| formula | space group | theory | result |
|---|---|---|---|
| V₄Rh₅Pt₄ | I4/m, No. 87 | r2SCAN | ρλ along the worst axis 18.4 ×10⁻¹⁶ Ω m²; spin polarisation of the current -5 % |
| Ba₃YZr₂O₉ | P3̄m1, No. 164 | r2SCAN | ρλ along the worst axis 54.0 ×10⁻¹⁶ Ω m²; spin polarisation of the current -100 % |
| La₂MnAgN | P4/mmm, No. 123 | r2SCAN | ρλ along the worst axis 22.0 ×10⁻¹⁶ Ω m² |
| Ca₆PtP₂ | P6̄2m, No. 189 | r²SCAN+rVV10 | ρλ along the worst axis 117 ×10⁻¹⁶ Ω m²; spin polarisation of the current 11 % |
| TiV₄Fe | C2/m, No. 12 | r2SCAN | ρλ along the worst axis 15.8 ×10⁻¹⁶ Ω m² |
| TiFeIr₆ | P4/mmm, No. 123 | r2SCAN | ρλ along the worst axis 12.7 ×10⁻¹⁶ Ω m² |
| RhCuSb₆ | C2/m, No. 12 | r²SCAN+rVV10 | ρλ along the worst axis 31.2 ×10⁻¹⁶ Ω m² |
| Pt₂Bi₃ | R3̄c, No. 167 | r²SCAN+rVV10 | ρλ along the worst axis 21.0 ×10⁻¹⁶ Ω m² |
| Mg₂NbRh₅B₂ | P4/mbm, No. 127 | r2SCAN | ρλ along the worst axis 29.1 ×10⁻¹⁶ Ω m² |
| CaLaNi₄Ge₄ | P4/mmm, No. 123 | r2SCAN | ρλ along the worst axis 13.5 ×10⁻¹⁶ Ω m² |
| CrMnCo2 | I4/mmm | r2SCAN | ρλ along the worst axis 54.3 ×10⁻¹⁶ Ω m² |
| Ca₃Pd₂Ag₃ | P6̄2m, No. 189 | r2SCAN | ρλ along the worst axis 23.8 ×10⁻¹⁶ Ω m² |